Simulation summary

HSE06-D3(BJ) gives the band of the Si-O stretch of O bonded to Hf and Si (mixed with the antisymmetric Hf-O stretch of O bonded to Hf and Si; the lower in wavenumber of 2 such; one mode per cell) at the reacting site after the step (O)2HfCl2* + H2O → (O)2HfCl(OH)* + HCl (earlier: HfCl4 binds at O-H and loses Cl as HCl, then the grafted group loses Cl as HCl to another O-H) on amorphous SiO2 with 4.1 OH/nm² (1.5 nm² cell) (remark: not checked against measurements; one small patch, and a learned potential made the glass; the product may have lower forms) an infrared band strength per cell for out-of-plane polarisation of 59 km/mol.